Calculated properties

compound; method; remark; common logarithm of an upper bound on the second-order rate coefficient in cm³ molecule⁻¹ s⁻¹ at 100 °C in the infinite-pressure limit; common logarithm of an upper bound on the second-order rate coefficient in cm³ molecule⁻¹ s⁻¹ at 200 °C in the infinite-pressure limit; common logarithm of an upper bound on the second-order rate coefficient in cm³ molecule⁻¹ s⁻¹ at 300 °C in the infinite-pressure limit; common logarithm of an upper bound on the second-order rate coefficient in cm³ molecule⁻¹ s⁻¹ at 400 °C in the infinite-pressure limit
metathesis reaction In(CH₃)₃ + Al(C₂H₅)₃ → In(C₂H₅)(CH₃)₂ + Al(C₂H₅)₂(CH₃) in the gas phase; collision-limit rate theory on PW6B95-D3(BJ)//ωB97X-D3(BJ); "not checked against measurements; no saddle was found, and the real rate may be far lower"; -9.6; -9.6; -9.5; -9.5
metathesis reaction Ti(CH₃)Cl₃ + BH₃ → TiH(CH₃)Cl₂ + BH₂Cl in the gas phase; collision-limit rate theory on ωB97M-V//ωB97X-D3(BJ); "not checked against measurements; no saddle was found, and the real rate may be far lower; the pair may be trapped as a complex"; -19.5; -17.0; -15.4; -14.2
the gas-phase protolysis AlF3 + N2H4 → Al(NH2NH)F2 + HF; collision-limit rate theory on PW6B95-D3(BJ)//ωB97X-D3(BJ); "the same calculation in ωB97M-V missed its lab check on rates; no saddle was found, and the real rate may be far lower; the pair may be trapped as a complex"; -18.5; -16.6; -15.3; -14.3
formation of Hf(SiH₂I)I₃ from HfI₄ and SiH₂ via gas-phase insertion; collision theory for hard spheres 5 Å across; "not checked against measurements; no saddle was found, and the real rate may be far lower; may be far slower at low pressure"; -9.4; -9.3; -9.3; -9.3